Simulation summary

r2SCAN+D3(BJ) predicts that C4HClN2S2 [P21/c] (at 1 GPa) has a distance from C to its farthest first-shell neighbor of 1.444 angstrom and a change in cell volume of -7.591 %. rVV10 gives C6H23N3NiO7Se [No. 2] (constrained to the C6H23N3NiO7S lattice) a total magnetic moment per atom of 0.0 μ_B/atom.